formula	space group	case	method	remark	result	lab value
2H-Se2W	-	sheared by +3.38% between the [1-100] and [11-20] axes	r²SCAN	-	absorption edge at α = 10 μm⁻¹ 1.775 eV; reflectance R at λ = 589 nm 38.58 %; index of refraction n for 589 nm light 4.226; k (589 nm) 0.460; index of refraction n for 193 nm light 1.818; k (193 nm) 2.396	unstrained Se2W (P63/mmc): refractive index = 4.5 (at 589 nm, only one index listed)
HgSe	I-43m	-	TASK	-	absorption edge at α = 10 μm⁻¹ 1.738 eV; reflectance R at λ = 589 nm 24.24 %; index of refraction n for 589 nm light 2.763; k (589 nm) 0.654; index of refraction n for 193 nm light 2.041; k (193 nm) 0.839	HgSe (F-43m): refractive index = 3.46 (at 589 nm)
ordered In0.6Al0.4As	R3m, rhombohedral	-	r²SCAN-L	-	absorption edge at α = 10 μm⁻¹ 2.110 eV; reflectance R at λ = 589 nm 36.70 %; index of refraction n for 589 nm light 4.018; k (589 nm) 0.459; index of refraction n for 193 nm light 1.113; k (193 nm) 2.436	-
MgSiO3 post-perovskite	Cmcm	-3% biaxial strain in the (001) plane	DD-r²SCANH	-	absorption edge at α = 10 μm⁻¹ 10.75 eV; reflectance R at λ = 589 nm 5.896 %; index of refraction n for 589 nm light 1.641; k (589 nm) 0.000; index of refraction n for 193 nm light 1.714; k (193 nm) 0.000	unstrained MgSiO3 (clinoenstatite): refractive index = 1.66 (at 589 nm, single value)
MgO8SiZn5	Immm, orthorhombic	constrained to the Zn5CdSiO8 lattice	HSE06	-	absorption edge at α = 10 μm⁻¹ 4.904 eV; reflectance R at λ = 589 nm 9.639 %; index of refraction n for 589 nm light 1.901; k (589 nm) 0.000; index of refraction n for 193 nm light 2.180; k (193 nm) 0.458	-
MoO3-II	P2_1/m, monoclinic	-0.5% equibiaxial strain in (001)	MS-B86bl	-	absorption edge at α = 10 μm⁻¹ 3.235 eV; reflectance R at λ = 589 nm 21.44 %; index of refraction n for 589 nm light 2.725; k (589 nm) 0.000; index of refraction n for 193 nm light 1.558; k (193 nm) 1.177	unstrained MoO3 (Pnma): refractive index = 2.3
Li8SnGeO8	Amm2	+3% shear strain between [010] and [001]	HSE06	-	absorption edge at α = 10 μm⁻¹ 5.508 eV; reflectance R at λ = 589 nm 6.640 %; index of refraction n for 589 nm light 1.694; k (589 nm) 0.000; index of refraction n for 193 nm light 1.919; k (193 nm) 0.382	-
HfZrMo4O16	C2	-	r²SCANh	-	absorption edge at α = 10 μm⁻¹ 4.475 eV; reflectance R at λ = 589 nm 15.19 %; index of refraction n for 589 nm light 2.277; k (589 nm) 0.000; index of refraction n for 193 nm light 2.120; k (193 nm) 1.393	-
post-perovskite GeMgO3	-	-2% equibiaxial strain in (100)	r²SCAN	-	absorption edge at α = 10 μm⁻¹ 5.396 eV; reflectance R at λ = 589 nm 9.775 %; index of refraction n for 589 nm light 1.910; k (589 nm) 0.000; index of refraction n for 193 nm light 2.132; k (193 nm) 0.220	unstrained GeMgO3 (phase not stated): refractive index = 1.755 (at 589 nm, middle principal value)
CdGeMg2O4	Pmm2, orthorhombic	constrained to the CdSnMg2O4 lattice	rev-vdW-DF2	-	absorption edge at α = 10 μm⁻¹ 1.894 eV; reflectance R at λ = 589 nm 23.96 %; index of refraction n for 589 nm light 2.675; k (589 nm) 0.752; index of refraction n for 193 nm light 1.765; k (193 nm) 1.315	-
BeMg2SeTe2	Imm2, orthorhombic	-2.4% equibiaxial strain in (010)	r²SCAN	-	absorption edge at α = 10 μm⁻¹ 4.072 eV; reflectance R at λ = 589 nm 18.97 %; index of refraction n for 589 nm light 2.543; k (589 nm) 0.003; index of refraction n for 193 nm light 1.973; k (193 nm) 2.442	-
orthorhombic perovskite GeO3Zn	-	-	HSE06	-	absorption edge at α = 10 μm⁻¹ 5.075 eV; reflectance R at λ = 589 nm 10.79 %; index of refraction n for 589 nm light 1.978; k (589 nm) 0.000; index of refraction n for 193 nm light 2.229; k (193 nm) 0.312	-
thortveitite-type Sc2Ge2O7	C2/m	at 6 GPa	r²SCAN	-	absorption edge at α = 10 μm⁻¹ 5.674 eV; reflectance R at λ = 589 nm 9.824 %; index of refraction n for 589 nm light 1.913; k (589 nm) 0.000; index of refraction n for 193 nm light 2.589; k (193 nm) 0.593	Sc2Ge2O7 (C2/m) at ambient pressure: refractive index = 1.847
4H-Ge	-	sheared by +1.5% between the [11-20] and [1-100] axes	HSE06	-	absorption edge at α = 10 μm⁻¹ 2.026 eV; k (589 nm) 0.593; index of refraction n for 193 nm light 1.186; k (193 nm) 2.882	unstrained Ge (Fd-3m): refractive index = 3.99 (optical region)
Ca3Ga2O6	I4/mmm, tetragonal	-	r²SCAN	-	absorption edge at α = 10 μm⁻¹ 4.987 eV; reflectance R at λ = 589 nm 10.77 %; index of refraction n for 589 nm light 1.977; k (589 nm) 0.000; index of refraction n for 193 nm light 2.358; k (193 nm) 0.512	-
ClOSb	P4/nmm, tetragonal	-	HSE03	-	absorption edge at α = 10 μm⁻¹ 4.354 eV; reflectance R at λ = 589 nm 18.83 %; index of refraction n for 589 nm light 2.533; k (589 nm) 0.000; index of refraction n for 193 nm light 2.950; k (193 nm) 2.012	-
Ag2S3SeSnSr	P2, monoclinic	-	HSE06	-	absorption edge at α = 10 μm⁻¹ 2.864 eV; reflectance R at λ = 589 nm 21.82 %; index of refraction n for 589 nm light 2.753; k (589 nm) 0.023; index of refraction n for 193 nm light 2.329; k (193 nm) 1.690	-
C3H3BrO2	Cmc2_1, orthorhombic	1 GPa	r²SCAN+D3(BJ)	-	absorption edge at α = 10 μm⁻¹ 3.106 eV; reflectance R at λ = 589 nm 12.20 %; index of refraction n for 589 nm light 2.074; k (589 nm) 0.000; index of refraction n for 193 nm light 1.743; k (193 nm) 0.898	-
InSbSSe2	P3m1	-	LDA	-	absorption edge at α = 10 μm⁻¹ 1.502 eV; reflectance R at λ = 589 nm 43.82 %; index of refraction n for 589 nm light 3.953; k (589 nm) 1.901; index of refraction n for 193 nm light 1.178; k (193 nm) 1.588	-
Hf3ZrS7Se	P3m1	-	rev-vdW-DF2	-	absorption edge at α = 10 μm⁻¹ 1.655 eV; reflectance R at λ = 589 nm 43.20 %; index of refraction n for 589 nm light 4.118; k (589 nm) 1.674; index of refraction n for 193 nm light 2.139; k (193 nm) 2.036	-
Ti3Si4C7	R3m	at 1.5 GPa	PBEsol	-	absorption edge at α = 10 μm⁻¹ 1.248 eV; reflectance R at λ = 589 nm 37.04 %; index of refraction n for 589 nm light 3.890; k (589 nm) 0.896; index of refraction n for 193 nm light 2.475; k (193 nm) 1.973	-
Ag2AsF5O	Imm2, orthorhombic	+2% equibiaxial strain in (001)	r²SCAN	-	absorption edge at α = 10 μm⁻¹ 5.677 eV; reflectance R at λ = 589 nm 5.367 %; index of refraction n for 589 nm light 1.602; k (589 nm) 0.026; index of refraction n for 193 nm light 1.726; k (193 nm) 0.268	-
B8 BaO	-	-2.4% biaxial strain parallel to (11-20), zero out-of-plane strain	r²SCAN	-	absorption edge at α = 10 μm⁻¹ 4.173 eV; reflectance R at λ = 589 nm 13.63 %; index of refraction n for 589 nm light 2.170; k (589 nm) 0.000; index of refraction n for 193 nm light 2.286; k (193 nm) 0.907	unstrained BaO (rock salt, Fm-3m): refractive index = 1.93
orthorhombic Cu2Se4SiZn	-	-	LDA	-	absorption edge at α = 10 μm⁻¹ 2.154 eV; reflectance R at λ = 589 nm 32.25 %; index of refraction n for 589 nm light 3.574; k (589 nm) 0.424; index of refraction n for 193 nm light 1.917; k (193 nm) 2.062	-
FHMg	Pmn2_1, orthorhombic	-	TASK	-	absorption edge at α = 10 μm⁻¹ 8.033 eV; reflectance R at λ = 589 nm 3.260 %; index of refraction n for 589 nm light 1.441; k (589 nm) 0.000; index of refraction n for 193 nm light 1.602; k (193 nm) 0.000	-
SrPbPCl	Pmm2	-	HSE06	-	absorption edge at α = 10 μm⁻¹ 2.281 eV; reflectance R at λ = 589 nm 25.90 %; index of refraction n for 589 nm light 3.059; k (589 nm) 0.191; index of refraction n for 193 nm light 1.253; k (193 nm) 1.310	-
ordered AgIn0.5Al0.5S0.5Se1.5	P1, triclinic	-	PBE0	-	absorption edge at α = 10 μm⁻¹ 3.535 eV; reflectance R at λ = 589 nm 19.06 %; index of refraction n for 589 nm light 2.550; k (589 nm) 0.000; index of refraction n for 193 nm light 2.505; k (193 nm) 1.473	-
Cs3MoO8	I-42m, tetragonal	-	PBEsol	-	absorption edge at α = 10 μm⁻¹ 4.114 eV; reflectance R at λ = 589 nm 10.99 %; index of refraction n for 589 nm light 1.992; k (589 nm) 0.016; index of refraction n for 193 nm light 2.024; k (193 nm) 1.034	-
AgBC4N4	P-43m, cubic	-1.6% equibiaxial strain in (001)	HSE06	-	absorption edge at α = 10 μm⁻¹ 6.102 eV; reflectance R at λ = 589 nm 4.676 %; index of refraction n for 589 nm light 1.552; k (589 nm) 0.000; index of refraction n for 193 nm light 1.898; k (193 nm) 0.464	-
MnNa2Se4Sn	I-4, tetragonal	-	DD-PBE0	doubtful: the result may have an error that comes from the set-up or the analysis	absorption edge at α = 10 μm⁻¹ 2.198 eV	-
O2Si	P-3m1, trigonal	-	rev-vdW-DF2	-	absorption edge at α = 10 μm⁻¹ 7.451 eV; reflectance R at λ = 589 nm 7.825 %; index of refraction n for 589 nm light 1.777; k (589 nm) 0.000; index of refraction n for 193 nm light 2.009; k (193 nm) 0.029	O2Si (quartz): refractive index = 1.544 (at 589 nm, uniaxial crystal)
1T-Se2Sn	P-3m1, trigonal	-	HSE06	-	absorption edge at α = 10 μm⁻¹ 2.136 eV; reflectance R at λ = 589 nm 38.10 %; index of refraction n for 589 nm light 4.186; k (589 nm) 0.398; index of refraction n for 193 nm light 2.044; k (193 nm) 3.058	refractive index = 2.88 (along c)